Simulation summary

We ran r²SCAN on cleavage fracture on a (001) plane decorated with Sn_Si substitutional defects in moly disilicide (I4/mmm) (C11b structure, 2.44 Sn per nm² or 1 per 4 primitive cells of the plane, neutral cell, cut between atomic planes 1.33 Å apart, with Si outermost on both sides, with Sn in the crystal before cleaving) and found that its Bader charge of Sn is 0.25 e, its shortest Sn-Mo distance is 2.682 Å and its expansion normal to the sheet is 0.11 Å.
We ran binary-encounter-Bethe (BEB) theory on G0W0 levels//ωB97X-D3(BJ) on gaseous InH3(CO) (name: carbonyltrihydridoindium) (remark: not checked against measurements) and found that its total electron-impact ionization cross section at 12 eV is 0.503 Å², its total electron-impact ionization cross section at 15 eV is 1.51 Å², its total electron-impact ionization cross section at 20 eV is 3.17 Å², its total electron-impact ionization cross section at 30 eV is 5.71 Å², its total electron-impact ionization cross section at 50 eV is 7.91 Å² and its total electron-impact ionization cross section at 70 eV is 8.45 Å².
We ran PBEsol ΔSCF on r²SCAN+rVV10 geometries on a C atom (in C5H5F3O2; bonded to H and 2 C) of reacted trifluoroacetylacetone (enol) (turned into C6H8F3O2 (with CH3 from the slab, on Si)) on (101) surface of α-cristobalite SiO2 bearing 2.4 trimethylsiloxy and 2.4 OH groups per square nanometer (surface coverage 0.61 nm⁻²) (remark: not checked against measurements; one of several forms of this termination; other products may be lower) and found that its core-level C 1s binding-energy shift (relative to C bonded to H and 2 C in gaseous Htfac) is -1.95 eV.
We ran HSE on O on Se's site in MgZn3Se4 (P-43m) (an ordered alloy, with the pure elements as reservoirs) (remark: not checked against measurements) and found that its formation energy with Fermi level in mid gap is -0.71 eV, its most stable charge with Fermi level in mid gap is 0.00 e and its formation energy with Fermi level at valence band top (charge 0) is -0.71 eV.
We ran HSE on aluminum-site molybdenum (MoAl) in wurtzite aluminium nitride (P63mc) (charge 0, spin 1/2, about Cs symmetry, nucleus: Al with 4 N at 1.87 to 1.91 Å, 3.3 Å from the atom with the most spin, mean of 2 alike) (remark: the ground state is unsure) and found that its net spin on the atom (in its Voronoi cell) is 0.003 electrons, its net s spin on the atom (in its PAW sphere) is 0.001 electrons and its net p spin on the atom (in its PAW sphere) is 0.002 electrons.
When an O vacancy plus H close to the interface between orthorhombic-phase Hf0.5Zr0.5O2(100) and amorphous SiO2 (1.9 Å deep in a-SiO2, measured from interface 1) is calculated with r²SCAN (remark: one site in one model; not checked against measurements), the binding energy (positive if bound) relative to a free H atom (charge 0 before and after) is 0.69 eV and the binding energy (positive if bound) relative to a free H atom (Fermi level at the CBM of orthorhombic Hf0.5Zr0.5O2) is 3.34 eV.
When diffusion of interstitial carbon in N5 Ta4 (I4/m) (on the way C takes a site of N and pushes that atom out, at the highest saddle for diffusion in three dimensions, C next to 2 N) is calculated with r²SCAN, the shortest C-N distance is 1.40 Å, the distance of C from the nearest ideal N site is 1.30 Å and the length of C's hop is 1.38 Å.
When an O atom (neighbours Ga at 1.92 Å (which has 4 O), In at 2.19 Å (6 O), In at 2.21 Å (5 O), In at 2.43 Å (6 O); 2.69 Å from the defect) at an O vacancy (charge +2; the missing O was bonded to 3 In and 1 Zn; nearest metals In at 2.2 Å, Zn at 2.4 Å, In at 2.4 Å, In at 2.5 Å and Zn at 2.8 Å) in In-Ga-Zn oxide (amorphous, 2:1:3 metal atomic ratio) is calculated with HSE06 on r²SCAN geometries (remark: such values missed their lab check; a learned potential made the glass), the quadrupole coupling C_Q of ¹⁷O is -3.57 MHz and the field-gradient asymmetry η is 0.79.
When an extra Zr atom in amorphous HfO2 (Fermi level at mid-gap) is calculated with PBEsol on r²SCAN geometries (remark: not checked against measurements; a learned potential made the glass; this method may prefer other sites), the most stable charge state is 4 e.
When Pd in place of one Al atom 1.1 Å below the Al-terminated Al3Ti(110) surface is calculated with BEEF-vdW on rescaled rev-vdW-DF2 geometries (remark: the same calculation in rev-vdW-DF2 missed its lab check on pure metals), the substitution energy (Pd taken from solid Pd, Al returned to solid Al) is -0.10 eV and the segregation energy (from the like site 4.0 Å deep, negative if this site is favored) is -0.68 eV.
We ran harmonic transition-state theory on optB88-vdW//rev-vdW-DF2 on the splitting of surface-bound WOCl4 into adsorbed WCl4 and one oxygen adatom on the silicon-terminated (112) face of tetragonal WSi2 precovered with 6.4 chlorine atoms per square nanometer (cell cross-section 1.24 nm^2) (remark: the same calculation in rev-vdW-DF2 missed its lab check on clean surfaces' barriers; the surface itself rearranges; the layer has a lower arrangement that the search missed; the saddle has no imaginary mode on a rigid slab; the layer rearranges into a higher form than its reference, and a lower one may exist; may include a further rebuilding of the surface; DFT didn't follow the whole path; the saddle is mainly another motion than the bond's breaking; may be too fast, as any rise to the separated fragments isn't counted) and found that its log10 of the forward rate constant in s⁻¹ (200 °C) is -5.1, its log10 of the forward rate constant in s⁻¹ (300 °C) is -2.2 and its log10 of the forward rate constant in s⁻¹ (400 °C) is -0.2.
When defect complex of an oxygen vacancy and an added nitrogen atom near the a-SiO2/a-InGaZnO4 heterointerface (0.3 Å deep in a-SiO2, measured from interface 1) is calculated with HSE (remark: one site in one model; the passivant doesn't stay bonded at the defect; includes a wider rearrangement of the stack; an unsure charge correction; its depth differs with its charge; this method missed its lab check), the transition level above valence band of amorphous InGaZnO4 (+5/+1) is 1.81 eV.
When an O atom (of a hydroxyl; neighbours In at 2.15 Å (which has 5 O), In at 2.23 Å (5 O), In at 2.44 Å (6 O); H at 0.983 Å; 0.98 Å from the defect) at interstitial H (charge +1; as a hydroxyl; nearest metals In at 2.6 Å, In at 2.8 Å, In at 2.9 Å, In at 2.9 Å and In at 3.1 Å) in In-Zn-O in the amorphous phase (In:Zn at. ratio 5:1) is calculated with r²SCAN (remark: not checked against measurements; a learned potential made the glass; without the cell's charged background, about 0.2 eV higher per unit of positive charge; with the core hole its sign may differ), the initial-state O 1s binding-energy shift (relative to its element's mean in the defect-free film) is 1.01 eV and the initial-state O 1s binding-energy shift (relative to the same atom without the defect) is 1.53 eV.
We ran r²SCAN+rVV10 on the band of the N-H stretch of NH bonded to Hf and Si (one mode per cell) at the reacting site after the step N-H* + N-Hf(NH2)3* → (N)2Hf(NH2)2* + NH3 (earlier: HfCl4 binds at N-H and loses Cl as HCl, then NH3 replaces the grafted group's Cl with NH2, releasing HCl (three times)) on β-Si3N4(0001) with surface densities of 6.0 nm⁻² for NH2 and 6.0 nm⁻² for NH (supercell cross-section 1.5 nm²) (remark: such values missed their lab check in r2SCAN+rVV10; the product may have lower forms) and found that its harmonic wavenumber is 3449 cm-1, its anharmonic wavenumber (Morse estimate) is 3290 cm-1 and its harmonic wavenumber with D in place of H is 2518 cm-1.
When the reaction RuCl2(CO)3* → RuCl2(CO)2* + CO* on Al-terminated RuAl(100) whose surface already holds 1.9 CH3CH(CH2)CH3 per nm² (cell cross-section 1.07 nm^2) is calculated with optB88-vdW//rev-vdW-DF2 (remark: the same calculation in rev-vdW-DF2 missed its lab check on clean surfaces' barriers), the energy of the transition state relative to the gas-phase reactant is -3.74 eV and the energy of the transition state less that on the clean surface, both relative to the gas is 0.05 eV.
We ran HSE06 ΔSCF on r²SCAN+rVV10 geometries on a W atom (in F4W; bonded to 4 F, and to 3 Ge of the surface) of the adsorbed product of the step WF5* → WF4* + F* (earlier: WF6 dissociates at its bond to F) on adsorbate-free Ge(100) with buckled Ge-Ge dimers in a p(2×2) arrangement (surface coverage 0.78 nm⁻²) (remark: not checked against measurements; the product may have lower forms; less sure, as electrons probably drifted into a level that the hole pulls down; less sure for a transition metal in a compound) and found that its core-level W 4f7/2 binding-energy shift (relative to W bonded to 6 F in gaseous WF6) is -7.41 eV.
When an O vacancy near the interface of Al2O3 on 4H-SiC(0001) (3.4 Å into the amorphous Al2O3 from interface 1, the Si face, (0001), of 4H-SiC against Al2O3, total charge +1, reaction: H in the O vacancy → the vacancy + H on a nearby anion) is calculated with r²SCAN (remark: one path at one site in one model; may include a change elsewhere in the stack; more than one step, with one saddle converged; the products have a lower arrangement; only H's modes are counted; not checked against measurements), the zero-point correction to the forward barrier (with hydrogen) is -0.083 eV, the zero-point correction to the forward barrier (with deuterium) is -0.058 eV, the zero-point correction to the reverse barrier (with hydrogen) is -0.186 eV, the zero-point correction to the reverse barrier (with deuterium) is -0.131 eV, the zero-point correction to the reaction energy (with hydrogen) is 0.103 eV and the zero-point correction to the reaction energy (with deuterium) is 0.073 eV.
We ran HSE on Si on Hf's site next to Si on Hf's site in HfZrO4 (Pc) (polar orthorhombic phase, Hf and Zr in alternate (001) planes, charge -1, spin 1/2, about C1 symmetry, nucleus: Si with 4 O at 1.66 to 1.70 Å, part of the defect, 3.55 Å from the atom with the most spin) (remark: this charge is never the stable one; the isotropic part lacks core polarization) and found that its isotropic ²⁹Si hyperfine coupling a is 0.42 MHz and its axial ²⁹Si hyperfine coupling b (A∥ = a + 2b) is -0.29 MHz.
When Ba on Hf's site next to interstitial Li in monoclinic HfO2 (P21/c) (charge 0, spin 1/2, about C1 symmetry, nucleus: Ba with 8 O at 2.37 to 3.21 Å, part of the defect, 4.41 Å from the atom with the most spin) is calculated with DD-PBE0 on HSE06 geometries (remark: this charge is never the stable one), the quadrupole coupling eQVzz/h of ¹³⁷Ba is -110 MHz and the net spin on the atom (in its Voronoi cell) is 0.013 electrons.
We ran ωB97X-D3(BJ) on the transition state of the gas-phase oxidative addition Ru(Me-amd)2(CO) + CH3OH → RuH(Me-amd)2(CH3O)(CO) (singlet path; Me-amd: N,N'-dimethylacetamidinate) and found that its O-H distance (breaking bond) is 1.65 Å, its O-H Mayer bond order (breaking bond) is 0.14, its Ru-O distance (forming bond) is 2.10 Å, its Ru-O Mayer bond order (forming bond) is 0.66, its Ru-H distance (forming bond) is 1.54 Å and its Ru-H Mayer bond order (forming bond) is 0.77.
We ran r²SCAN on a perfect crystal of fluorite NiSi2 (strained along the (113) normal at 0 K, transverse cell clamped, shear-free, in the smallest cell so no slip can occur) and found that its mean lateral stress (at the highest normal stress, tension positive) is 13.4 GPa.
We ran binary-encounter-Bethe (BEB) theory on Hartree-Fock orbitals with an ωB97M-V threshold on gaseous GeCl2(thf) (name: dichloro(tetrahydrofuran)germanium) (remark: this method missed its lab check) and found that its peak total electron-impact ionization cross section is 20.4 Å².
We ran HSE06 on r²SCAN geometries on MgZnO2 (Pmc21) with Ce replacing 12.5% of the Zn atoms, i.e. 2.6×10²¹ Ce atoms per cm³ (atomically ordered alloy, neutral dopants on a regular lattice, r2SCAN cell of the dopant-free crystal, SOC off) (remark: not checked against measurements) and found that its calculated mean energy of the majority-spin Ce f level in the gap (above the valence band edge) is 2.63 eV, its calculated bottom of the majority-spin Ce f level in the gap (above the valence band edge) is 2.62 eV, its calculated top of the majority-spin Ce f level in the gap (above the valence band edge) is 2.63 eV, its filling of the majority-spin Ce f level in the gap is 100 % and its share on Ce of the majority-spin Ce f level in the gap is 99 %.
We ran TASK on r²SCAN+rVV10 geometries on a shorted capacitor of polar (Pca21) Hf0.5Zr0.5O2 (001) between RuAl(110) electrodes (8 cation planes thick, ordered alloy, CsCl-type RuAl strained to fit the film, abrupt single-domain model, polarization counted from cubic fluorite, with 1/2 O removed and 1/2 N added for each outermost cation at its top interface, polarized toward the top interface) (remark: not checked against measurements) and found that its shift of the top interface's electron barrier from the stoichiometric interface's is -0.01 eV.
When nitrogen-site arsenic next to nitrogen-site fluorine (AsN–FN) in hexagonal gallium mononitride (μ_tot(q = +1) = 1 μB, μ_tot(q = 0) = 0 μB) is calculated with HSE (remark: one charge is never the lowest (negative U); such barriers missed their lab check, and real ones can be far lower), the classical capture barrier from the configuration-coordinate curves (electron capture at charge +1) is 0.01 eV, the Marcus capture barrier (electron capture at charge +1) is 0.02 eV and the Marcus capture barrier (hole capture at charge 0) is 0.23 eV.
We ran r²SCAN on r²SCAN+rVV10 geometries on a surface Zn atom (bonded to 4 O; 1.2 Å below the adsorbate-free surface's top heavy atom; one of 3 alike) beside reacted B2H6 (rearranged) on hydroxylated wz-ZnO(0001) (5.6 μ-OH nm⁻²) (surface coverage 0.92 nm⁻²) (remark: the slab has an unscreened polarization field; other products may be lower) and found that its Bader charge of Zn (ground state) is 1.29 e, its Bader charge of Zn (with the core hole, counting its charge) is 1.87 e and its range of the initial-state Zn 2p3/2 shifts over the like atoms (highest less lowest) is 0.23 eV.
We ran GGA-PBEsol on a CuInP2S6-type monolayer of CuGaP2S6 in its polar form (polar form with dipole up, applied vertical field D/ε0, positive upward, atoms fixed) (remark: not checked against measurements) and found that its calculated band gap at 2 V/nm is 1.577 eV.
When one impact of a neutral 50 eV Ar atom on Mo(110) surface with θ_O = 0.5 ML in threefold hollow sites and (2×1) order (incident along the normal, on a line that passes 0.97 Å from Mo 0.1 Å below the top and 1.70 Å from Mo at the top, slab at 0 K) is calculated with r²SCAN molecular dynamics (remark: not checked against measurements; a longer run might end differently; one trajectory, not a mean), the number of the slab's bonds left broken (between the atoms that remain, after relaxing) is 3 and the number of new bonds in the slab (between the atoms that remain, after relaxing) is 3.
We ran ωB97M-V//ωB97X-D3(BJ) on the gas-phase dissociation BMe3(PMe3) → BMe2(PMe3) + CH3 (remark: not checked against measurements) and found that its bond dissociation energy at 0 K is 3.68 eV.
We ran RPBE//rev-vdW-DF2 on Ti(CH2) adsorbed on Si/Ti-terminated C54-TiSi2(131) (axes a < b < c) (remark: the same calculation in rev-vdW-DF2 missed its lab check) and found that its formation energy (against Ti(s), CH4(g) and H2(g)) is 1.19 eV.
When an N atom (bonded to 2 C and Si, and to Al of the surface) of intact adsorbed SiMe3(NMe2) on pristine surface of amorphous Al2O3 (surface coverage 0.90 nm⁻²) is calculated with PBEsol ΔSCF on r²SCAN+rVV10 geometries (remark: not checked against measurements; one small patch, and a learned potential made the glass; at best metastable, as a reacted form is lower), the core-level N 1s binding-energy shift (relative to N bonded to 2 C and Si in gaseous SiMe3(NMe2)) is 1.71 eV.
When iPrOH adsorbed on bare Si0.5Ge0.5(100), with buckled dimers (p(2×2)) (non-dissociative adsorption, θ = 0.82 nm⁻²) is calculated with HSE06-D3//r²SCAN+rVV10 (remark: the same calculation in r2SCAN+rVV10 missed its lab check; one random arrangement of the alloy), the adsorption energy (negative if bound) is -1.36 eV.